According to rev-vdW-DF2, the band of the Zr-O stretch of OH bonded to Hf and Zr (mixed with the Hf-O stretch of O bonded to Hf and Zr; one mode per cell) at the reacting site after the step Zr-O-H* + Hf(NMe2)4 → Zr-O-Hf(NMe2)3* + HNMe2 (earlier: ZrCl4 binds at O-H and loses Cl as HCl, then H2O replaces the grafted group's Cl with OH, releasing HCl (three times)) on low-cristobalite SiO₂(101) (single-silanol coverage: 4.9 nm⁻²) (lateral cell size 1.6 nm²) (remark: not checked against measurements; the product may have lower forms; less sure, as it couples to atoms that were held) has an I_IR per cell (E ⊥ surface) of 60 km/mol.
At the G0W0@ωB97X-D3(BJ)//ωB97X-D3(BJ) level, gaseous In(OSiH3) (name: (siloxo)indium) shows an IE of occupied level 1, numbered from the top with degenerate levels merged of 9.8 eV.
At the r2SCAN on r2SCAN+rVV10 geometries level, the reaction B-O + HCl → B-Cl + H-O of one molecule with one B-O bond in borosilicate glass (BSG) with 4 B atoms per 15 Si atoms (Si₃₀B₈O₇₂ cell) (one representative bond, r = 1.36 Å, attacked atom B (neighbors O ×3), leaving atom O (neighbors B ×1, Si ×1, bond angle 149°)) (remark: the same calculation in r2SCAN+rVV10 missed its lab check on reaction energies; the glass is a bond-switching model; the attacked bond doesn't fully break) shows a reaction energy ΔE referenced to the isolated molecule and the bare glass, negative if favorable of 0.72 eV.
According to r2SCAN+rVV10, the ligand transfer F* + SiBr(CH3)3 → Br* + SiF(CH3)3, which hands Br to a top La atom (originally bonded to 9 F) on (0001) LaF₃ surface (lateral cell area of 1.33 nm²) (remark: this method missed its lab check on barriers; a more strongly bound state lies off this path; includes a rearrangement after desorption) has an overall activation barrier including product desorption (maximum energy increase from any state to a subsequent one) of 0.70 eV.
According to r2SCAN ΔSCF, a substitutional Si impurity at the Sb site in GaSb-I (charge -1, atom: Sb with 4 Ga at 2.65 to 2.69 Å, 4.3 Å from the defect) (remark: such values missed their lab check, which had only other elements; one k-point can split like atoms by about 0.3 eV) has a Sb 3d XPS chemical shift relative to the defect-free host of -0.23 eV, an initial-state contribution to the Sb 3d core-level shift relative to the perfect crystal of -0.23 eV and a screening contribution to the Sb 3d binding-energy shift with respect to the pristine crystal of 0.00 eV.
At the r2SCAN+rVV10 level, ZrO₂ (polar orthorhombic Pca2₁) doped with La on 6.25% of the cation sublattice and charge-balanced by vacancies on 1.56% of O sites ((001)-oriented film at 0% epitaxial strain, biaxial, one Zr₃₀La₂O₆₃ special quasirandom structure, uniform switching through the Pbcm phase, oxygen ions passing through the cation planes) (remark: not checked against measurements) shows a polarisation switching barrier of 126.3 meV per formula unit, an energy difference between the reversed and initial states at fixed dopant positions of 5.1 meV per formula unit and a switched charge density along c divided by two (P_s) of 65.5 μC/cm².
According to PBE0-D3(BJ)//ωB97X-D3(BJ), the reactant adduct in the vapor-phase ligand-exchange step IrH₂F₄ + SiH₄ → IrH₃F₃ + SiH₃F (spin doublet) (remark: not checked against measurements; a species has a lower, rearranged form; strong spin-orbit coupling is left out) has a ΔH(298 K) relative to separated reactants of 36.6 kJ mol⁻¹.
According to r2SCAN, Be interstitial at the As-core 30° Shockley partial dislocation in AsB [F4̄3m, no. 216] (Burgers vector 1/6⟨112⟩, line along ⟨110⟩, glide plane (111), core structure: glide set, with its core atoms paired along the line, one defect per 13.5 Å of line) has a d_min(Be–X) in bulk, X = any neighboring atom, charge state +2 of 2.07 Å and a Lowdin charge of Be, bulk defect in charge state +2 of 1.60 e.
According to r2SCAN+rVV10, a 4-atom Fe cluster on TiN(111), with a full layer of O in the places of the next N (lowest heaped or upright form) (remark: an idealized termination) has a minimum intra-cluster Fe-Fe bond length of 2.35 Å, a shortest bond length to surface O of 2.04 Å, a net Bader charge of the cluster of 2.45 e, a net Hirshfeld spin moment of the cluster of 12.8 Bohr magnetons and a cluster/support interaction energy with the isolated cluster kept at its adsorbed geometry (positive for attraction) of 4.98 eV.
According to rev-vdW-DF2, an ordered monolayer of the phosphonic acid C18H39O3P (R-PO(OH)2 → RPO3H* + ½ H2, R = octadecyl) on clean Al(111) (molecules packed at 4.84 per nm², 1 to a cell) (remark: not checked against measurements) has a bare-surface work function Φ_0 of 4.32 eV.
At the HSE06 ΔSCF level, an Al atom (bonded to 1 H at 1.65 Å and 3 O at 1.71 to 1.74 Å; bonded to the added H; 2.3 Å into the amorphous Al2O3 from the interface) at an O vacancy with added 2 H (charge +2; 3.0 Å into the amorphous Al2O3 from the interface) in a stack of amorphous Al₂O₃ film on amorphous SiO₂ (remark: atoms' shifts narrowly missed their lab check; one small model of the interface; the frozen core made Al's shifts 12% off in test molecules) shows an Al 2p binding energy shift with respect to the same atom without the defect of 1.19 eV.
At the PBEsol on r2SCAN geometries level, Ta migration by the interstitial mechanism in HfB2 [P6/mmm] (remark: not checked against measurements) shows a true interstitial energy above the ground-state configuration on a host lattice site of 0.17 eV.
According to ωB97M-V/C-PCM//B3LYP-D4, the aqueous cleavage of the Si-O bond of Si(OSiH₃)₂F-OSiH₃ (a cluster model of SiO₂) by water (helped by acetic acid) (plus 3 explicit H2O, etchant conc. 1 M, proceeding associatively) (remark: this method missed its lab check) has a ΔG_RC relative to isolated reactants (T = 25 °C) of 40.4 kJ mol⁻¹, an activation free energy from the separated reactants to the first transition state (Si–O bond formation) at 25 °C of 57.7 kJ mol⁻¹, a ΔG_IM relative to the sum of the isolated reactants (adduct intermediate, T = 25 °C) of 49.8 kJ mol⁻¹, a Gibbs energy change from the separated reactants to transition state 2 (Si–O bond scission accompanied by 2 hydrogen transfers) at 25 °C of 75.9 kJ mol⁻¹ and a relative Gibbs energy of the post-reaction complex (25 °C, separated reactants as zero) of 42.3 kJ mol⁻¹.
According to ωB97M-V/SMD//B3LYP-D4, the aqueous cleavage of the Ga-O bond of Ga(OH)2(H2O)-OIn(OH)2(H2O) (a cluster model of an oxide of In, Ga, Zn or Sn, such as IGZO or ITO) by HF with H3O⁺ (via initial addition of the incoming ligand to the metal, 1 M etchant as a preformed complex, 3 added explicit waters) (remark: this method missed its lab check; the metal has fewer neighbors than in many solids, so may react far more easily than its film; the metal may hold too few waters; ωB97M-V's barriers on metals are below measured ones; forms with a further bridge, which can be much lower, were left out) has an activation free energy at 25 °C (largest rise from the reactants or any earlier minimum) of 29.1 kJ mol⁻¹ and a log10 of the reaction rate per bond in 1/s from the Eyring equation at 25 °C with the preassociated etchant complex at 1 M of 7.7.
At the PBEsol level, a kink in the close-packed type-B ledge, whose riser is a triangular microfacet, on the (111) surface of Ni [Fm3̄m, no. 225] (non-reconstructed (13 15 7) vicinal model, 8.6 Å between kinks, 7.1 Å terraces, Ni site with CN = 8 for r_cut = 2.94 Å) shows a displacement u_⊥ from the bulk lattice site (normal to the vicinal plane, positive outwards) of -0.07 Å, an average change from bulk in the lengths of bonds to neighboring atoms of -1.2 %, a mean energy of the filled d states (E_F set to zero) of -1.76 eV and a local magnetic moment of 0.71 Bohr magnetons.
According to harmonic transition-state theory on RPBE//rev-vdW-DF2, the reaction Ir(MeCp)(cod)* → Ir(cyclo[CCH2CH2CHCHCH2CH2CH])(MeCp)* + H* on Ir(211) precovered with 1.1 (MeCp) per nm² (1.82 nm² cell, cod: 1,5-cyclooctadiene) (remark: an adsorbate's ring lies on the surface, and has nearly left its metal; may be too fast, as any rise to the separated fragments isn't counted) has a 200 °C forward rate constant, log10(k/s⁻¹) of 8.5, a 300 °C forward rate constant, log10(k/s⁻¹) of 9.2 and a 400 °C forward rate constant, log10(k/s⁻¹) of 9.8.
According to rev-vdW-DF2 on r2SCAN+rVV10 geometries, the reaction W-O + HF → W-F + H-O of one molecule with one W-O bond in amorphous phase of WO₃ (at one 1.71 Å bond picked for a low transition state, with the attacked W bonded to 5 O, and the leaving O to 1 W) (remark: not checked against measurements; a learned potential made the glass; its cells are open ones, with large voids; the search is unsure in glasses with a metal) has an energy of the unreacted molecule adjacent to the bond vs. the isolated molecule and guest-free glass of -0.41 eV.
At the r2SCAN+rVV10 level, a free-standing (001) film of 8 cation layers cut from polar orthorhombic (Pca21) ZrO2 (polar axis c, 1×2 cell, with 1 × (O²⁻ added on the positive face and O²⁻ taken off on the negative face) per 53 Å² cell) (remark: not checked against measurements; the k-mesh can miss a band edge) shows an electron affinity (positive polarization face) of 3.55 eV and a calculated energy band gap (counting any surface states) of 3.84 eV.
According to PBEsol on HSE06 geometries, a substitutional W impurity at the Hf site next to a substitutional N impurity at the O site in ordered Hf₀.₅Zr₀.₅O₂ [Pc, no. 7] (polar orthorhombic phase, Hf and Zr in alternate (001) planes, charge 0, spin 1/2, on the O site with 2 Hf and 1 Zr at a mean 2.11 Å, about C1 symmetry, nucleus: O with 1 W at 2.01 Å, 1 Hf at 2.05 Å and 1 Zr at 2.19 Å, 2.01 Å from the atom with the most spin) (remark: the sign means little, as η is near 1) has a ¹⁷O C_Q of -2.29 MHz.
According to harmonic transition-state theory on rev-vdW-DF2, the reaction Rh(EtCp)(chd)* + O* → Rh(cyclo[C(CHCH3)CHCHCHCH])(chd)* + OH* on Rh(100) (chd: 1,3-cyclohexadiene) (remark: this method missed its lab check on barriers; a bond is so stretched that an adsorbate may be little more than its pieces; an adsorbate's ring lies on the surface, and has nearly left its metal) has a log10 of the reverse rate constant in s⁻¹ at 300 °C, per site at unit coverages of -20.9.
At the LAK on r2SCAN geometries level, an O atom (bonded to 3 In and 1 Ga; 2.95 Å from the defect) at an O vacancy with one H 3.4 Å away (charge -1; as H on metal; the missing O was bonded to 2 Ga and 2 Zn; the metals nearest to the vacant site are Zn at 1.3 Å, Zn at 1.6 Å, Ga at 2.3 Å, In at 2.8 Å and Ga at 3.2 Å) in InGaZnO₄ quenched into the amorphous state at 3 K ps⁻¹ (remark: such values missed their lab check; a learned potential made the glass; it may ionize in a larger cell; metals trap two of the electrons, and in HSE06 such forms are almost never as stable as charge +1) shows a ¹⁷O quadrupole coupling C_Q (eQV_zz/h) of -2.42 MHz.
At the r2SCAN+rVV10 level, a single Ag adatom on Nb(110) shows a nearest-neighbor Nb distance at the saddle point of the minimum-barrier hop of 2.74 Å, a height above the topmost atom of the clean surface at the saddle point of the lowest-barrier hop of 2.24 Å, a net Bader charge at the saddle point of the lowest-energy hopping path of -0.41 e and a size of the adatom's Hirshfeld spin moment at the activated state of the easiest hop of 0.00 Bohr magnetons.
According to PBEsol ΔSCF on HSE06 geometries, a Si atom (bonded to 2 Si at 2.34 to 2.36 Å and 1 Ge at 2.49 Å; 2.1 Å from the defect's centre; 7.8 Å into the Si0.75Ge0.25 from the interface) at a Si vacancy (charge -1; spin moment 1 μB; 8.9 Å into the Si0.75Ge0.25 from the interface) in a stack of SiO₂ on (001)-oriented Si₀.₇₅Ge₀.₂₅ strained to match the silicon lattice (remark: atoms' shifts narrowly missed their lab check; one small model of the interface; the alloy is an ordered stand-in; the mean of any spin-split line; the frozen core made Si's shifts 12% too large in test molecules) has a Si 2p binding energy shift with respect to the same atom without the defect of -0.53 eV.
At the HSE06 level, a vacancy on the O sublattice next to a substitutional Si impurity at the Hf site in ferroelectric orthorhombic HfO₂ (charge +1, spin 1/2, on the O site with 4 Hf at a mean 2.18 Å, about C1 symmetry, nucleus: Hf with 6 O at 2.02 to 2.26 Å, with the most spin) (remark: the electron may be partly the host's own) shows a spin-up minus spin-down electron count in the atom's Voronoi cell of 0.299 electrons, a l = 0 projected spin population in the atom's PAW sphere of 0.005 electrons, a p contribution to the site's PAW-sphere spin magnetisation of 0.007 electrons and a N_d↑ − N_d↓ in the atom's PAW sphere of 0.156 electrons.